{"formula": "ZrSiC2", "sg": "R3m", "case": "B dopant on a C site (next to 1 Si), 1 in every 14, with +3.6% equibiaxial strain parallel to (0001) in the ordered crystal's frame", "xc": "GGA-PBEsol", "total spin moment per cell [Bohr magnetons]": 1, "highest spin magnetic moment among all atomic sites [Bohr magnetons]": 0.079}
{"formula": "ordered K0.5Li0.5TaO3", "sg": "C2", "xc": "GGA-PBEsol", "E_f [eV per atom]": -2.70}